Simulation summary

With BEEF-vdW on rescaled rev-vdW-DF2 geometries, we obtain for interstitial Cl in the Ru(10-10) subsurface (areal chlorine concentration 1.4 nm⁻², lowest-energy configuration with the atom 2.15–4.3 Å below the surface) (remark: the same calculation in rev-vdW-DF2 missed its lab check on pure metals; metastable, as a structure with a displaced host atom lies over 1 eV lower) a formation energy of absorbed chlorine from HCl(g) with ½ H2(g) as byproduct (negative means exothermic) of 7.20 eV and an energy relative to adsorbed Cl of 8.73 eV.